Computed values

| compound | space group | system | theory | remark | result |
|---|---|---|---|---|---|
| MoP | No. 187 | unsupported 1.43-nm-thick nanosheet with (0001) faces, made, 9 atomic layers, both faces Mo-terminated, 300 K, current along [11-20] | PBEsol + non-self-consistent spin-orbit coupling on rescaled r2SCAN geometries | not checked against measurements | ballistic electrical conductance per unit transverse length 11.0 G₀/nm; ballistic conductance per unit area 0.599 ×10¹⁵ S/m²; ballistic G/A as a fraction of the bulk value 0.954; fraction of bulk conductivity at the same constant scattering time 0.563 |
| ZrN | Fm-3m | free-standing 1.15 nm thick (100) film, 5 atomic layers, 300 K, current along [001] | RPBE on rescaled r2SCAN geometries | not checked against measurements | ballistic electrical conductance per unit transverse length 14.0 G₀/nm; ballistic conductance per unit area 0.943 ×10¹⁵ S/m²; ballistic G/A as a fraction of the bulk value 0.915; fraction of bulk conductivity at the same constant scattering time 0.801 |
| TiAl | No. 123 | unsupported 1.83-nm-thick nanosheet with (001) faces, made, indices of the four-atom cell, 9 atomic layers, both faces Al-terminated, 300 K, current along [1-10] | PBEsol on rescaled r2SCAN geometries | not checked against measurements | Sharvin conductance per unit width with E$_F$ shifted by -0.2 eV 18.1 G₀/nm; Sharvin conductance per unit width with E$_F$ shifted by -0.1 eV 18.2 G₀/nm; Sharvin conductance per unit width with E$_F$ shifted by +0.1 eV 13.8 G₀/nm; Sharvin conductance per unit width with E$_F$ shifted by +0.2 eV 12.2 G₀/nm |
| PtSi | No. 62 | unsupported 1.19-nm-thick nanosheet with (001) faces, made, 16 atomic layers, both faces Si-terminated and cut 0.66 Å above the next Pt layer, 300 K, current along [100] | r²SCAN | not checked against measurements | ballistic electrical conductance per unit transverse length 4.17 G₀/nm; ballistic conductance per unit area 0.271 ×10¹⁵ S/m²; ballistic G/A as a fraction of the bulk value 0.594; fraction of bulk conductivity at the same constant scattering time 0.439 |
| Mo | Im-3m | free-standing 0.47 nm thick (100) film, 3 atomic layers, 300 K, current along [001] | RPBE on rescaled r2SCAN geometries | not checked against measurements | Sharvin conductance per unit width with E$_F$ shifted by -0.2 eV 9.61 G₀/nm; Sharvin conductance per unit width with E$_F$ shifted by -0.1 eV 9.10 G₀/nm; Sharvin conductance per unit width with E$_F$ shifted by +0.1 eV 9.34 G₀/nm; Sharvin conductance per unit width with E$_F$ shifted by +0.2 eV 9.92 G₀/nm |
| MoSi2 | I4/mmm | free-standing 1.17 nm thick (001) film, 9 atomic layers, both faces Si-terminated and cut 1.29 Å above the next Mo layer, with 9.7 Cl atoms/nm² adsorbed in an ordered layer on the top face, 300 K, current along [010] | r²SCAN | not checked against measurements; the adsorbed atoms are so close that they probably repel and overlap | ballistic electrical conductance per unit transverse length 5.21 G₀/nm; ballistic conductance per unit area 0.344 ×10¹⁵ S/m²; ballistic G/A as a fraction of the bulk value 3.18; fraction of bulk conductivity at the same constant scattering time 2.37; ballistic conductance normalized to the clean-film value in the same crystallographic direction 1.54 |
| Ir | No. 225 | unsupported 0.95-nm-thick nanosheet with (110) faces, made, 7 atomic layers, 300 K, current along [001] | RPBE on rescaled r2SCAN geometries | not checked against measurements | ballistic electrical conductance per unit transverse length 16.7 G₀/nm; ballistic conductance per unit area 1.35 ×10¹⁵ S/m²; ballistic G/A as a fraction of the bulk value 0.671; fraction of bulk conductivity at the same constant scattering time 0.352 |
| NiSi$_2$ | No. 225 | unsupported 0.45-nm-thick nanosheet with (100) faces, made, 3 atomic layers, both faces Si-terminated, 300 K, current along [001] | RPBE on rescaled r2SCAN geometries | not checked against measurements | Sharvin conductance per unit width with E$_F$ shifted by -0.2 eV 8.42 G₀/nm; Sharvin conductance per unit width with E$_F$ shifted by -0.1 eV 8.67 G₀/nm; Sharvin conductance per unit width with E$_F$ shifted by +0.1 eV 8.52 G₀/nm; Sharvin conductance per unit width with E$_F$ shifted by +0.2 eV 8.33 G₀/nm |